Calculated properties

Q: What does LDA give for PtMn<sub>3</sub> (Pm-3m, #221) (spins 120° order)?
A: The total magnetic moment per atom is 0.00 μ_B/atom.

Q: What does GGA-PBEsol give for PtFe<sub>4</sub> (I4/m, #87) (spins up-up-down)?
A: The total magnetic moment per atom is 0.43 μ_B/atom.

Q: What does r²SCAN give for Co<sub>12</sub>MoTaTi<sub>2</sub> (Fmm2, #42) (remark: doubtful)?
A: The total magnetic moment per atom is 0.75 μ_B/atom.

Task: estimate the GGA-PBEsol result for VTiHf<sub>2</sub>O<sub>8</sub> (Imm2, #44).
Answer: total magnetic moment per atom 0.08 μ_B/atom

Task: estimate the r²SCAN+SOC result for Mn<sub>2</sub>PbCl<sub>6</sub> (P-31m, #162) (+2% uniaxial strain along [0001]).
Answer: total magnetic moment per atom 1.11 μ_B/atom

Q: What does HSE give for VCaS<sub>3</sub> (Cmc2<sub>1</sub>, #36)?
A: The total magnetic moment per atom is 0.20 μ_B/atom.

Task: estimate the GGA-PBEsol result for Ni<sub>3</sub>Co<sub>4</sub> (I4/mmm, #139).
Answer: total magnetic moment per atom 1.20 μ_B/atom

Q: What does vdW-DF-C09 give for CrFCl<sub>2</sub> (Immm, #71) (+1% biaxial strain in the (001) plane)?
A: The total magnetic moment per atom is 0.75 μ_B/atom.

Q: What does r²SCAN give for Ta4FeCu3 (Pmmm)?
A: The total magnetic moment per atom is 0.15 μ_B/atom.

Q: What does r²SCAN give for Fe2MnPdNi4 (P4/mmm)?
A: The total magnetic moment per atom is 1.65 μ_B/atom.

Q: What does r²SCAN give for Al<sub>4</sub>CuMn<sub>3</sub> (Pmmm, #47)?
A: The total magnetic moment per atom is 0.98 μ_B/atom.

Task: estimate the r²SCAN result for CrBaF<sub>6</sub> (R-3m, #166) (spins alternating (0001) planes).
Answer: total magnetic moment per atom 0.00 μ_B/atom

Q: What does BLYP give for Ni<sub>3</sub>CoSe<sub>4</sub> (P-43m, #215) (-1.5% biaxial strain in the (110) plane)?
A: The total magnetic moment per atom is 0.17 μ_B/atom.

Q: What does GGA-PBEsol give for CoBaSeSO<sub>8</sub> (Cm, #8) (spins up-up-down)?
A: The total magnetic moment per atom is 0.08 μ_B/atom.

Task: estimate the r²SCAN result for Fe5Co2Ni (I4/mmm).
Answer: total magnetic moment per atom 2.32 μ_B/atom

Q: What does LDA give for Fe2PtCoNi4 (P4/mmm)?
A: The total magnetic moment per atom is 1.24 μ_B/atom.

Task: estimate the GGA-PBEsol result for Pb2CuReO6 (Fm-3m).
Answer: total magnetic moment per atom 0.04 μ_B/atom

Task: estimate the EV93 result for IrCe<sub>6</sub>O<sub>12</sub> (R-3, #148).
Answer: total magnetic moment per atom 0.16 μ_B/atom

Task: estimate the WC result for HfVSi (P-62m).
Answer: total magnetic moment per atom 0.22 μ_B/atom

Task: estimate the GGA-PBEsol result for CuCo<sub>3</sub>CaB (P6/mmm, #191).
Answer: total magnetic moment per atom 0.41 μ_B/atom

Q: What does GGA-PBEsol give for GdSF (P4/nmm)?
A: The total magnetic moment per atom is 2.33 μ_B/atom.

Q: What does r²SCAN give for Ru5Co7 (P3m1)?
A: The total magnetic moment per atom is 1.02 μ_B/atom.

Task: estimate the AM05 result for Hf2Fe2In (P4/mbm) (on the lattice of Ti2Fe2In).
Answer: total magnetic moment per atom 0.44 μ_B/atom

Q: What does r²SCAN give for NiTi (P31m) (at 2 GPa)?
A: The total magnetic moment per atom is 0.19 μ_B/atom.

Q: What does LAK give for CoVBaP<sub>2</sub> (I-4m2, #119)?
A: The total magnetic moment per atom is 0.53 μ_B/atom.

Task: estimate the PBEsol+U result for Gd<sub>2</sub>CN<sub>2</sub>O<sub>2</sub> (P-3m1, #164) (-0.75% biaxial strain in the (0001) plane).
Answer: total magnetic moment per atom 2.00 μ_B/atom

Task: estimate the LDA result for GaInFe<sub>6</sub>B (P-6, #174) (spins ferromagnetic).
Answer: total magnetic moment per atom 1.45 μ_B/atom

Q: What does vdW-DF2 give for Co2CuIn2 (I4/mmm) (+2.4% uniaxial strain along [100])?
A: The total magnetic moment per atom is 0.55 μ_B/atom.

Q: What does optPBE-vdW give for Rh<sub>5</sub>PtCe<sub>2</sub>B<sub>2</sub> (I4/mmm, #139)?
A: The total magnetic moment per atom is 0.11 μ_B/atom.

Q: What does r²SCAN give for Cr<sub>2</sub>ScGe<sub>2</sub> (I4/mmm, #139) (-0.5% biaxial strain in the (001) plane)?
A: The total magnetic moment per atom is 0.00 μ_B/atom.

Q: What does HSEsol give for Cu<sub>3</sub>Co<sub>2</sub> (R-3m, #166)?
A: The total magnetic moment per atom is 0.83 μ_B/atom.

Q: What does mBEEF give for FeRb<sub>2</sub>F<sub>5</sub> (P4/mmm, #123)?
A: The total magnetic moment per atom is 0.00 μ_B/atom.